Zr2Si on a Si (111) substrate, with Ca segregation was studied in r2SCAN with HSE06 band edges (remark: this method failed its lab check), where its electron barrier equals 0.37 eV and its hole barrier equals 0.75 eV.

Within r2SCAN+rVV10, the Nb4AlC3 (0001)/SrN6 (011) interface (remark: this method failed a lab check: work of separation) is found to have a work of separation of 2.13 J/m².